O diffusion along the Σ19 (331)[1-10] symmetric tilt grain boundary in fcc Cu was studied in RPBE (remark: the same calculation in r2SCAN missed its lab check), where its solute segregation energy from the preferred site in bulk copper (negative for binding) equals -0.89 eV.